DFT results

Q: What does TASK give for interstitial O near the a-HfO2/a-In2O3 interface (1.1 Å into the amorphous In2O3 from interface 2, bonded to 2 In + 1 O at charge +2, bonded to 1 Hf + 3 In at charge -2) (remark: one site in one model; shallow levels aren't counted; includes a wider rearrangement of the stack; the defect moves or rebonds away from this site; its depth differs with its charge)?
A: The stable charge state at the VBM of amorphous In2O3 is 2 e and the q at EF = E_CBM of amorphous In2O3 is -2 e.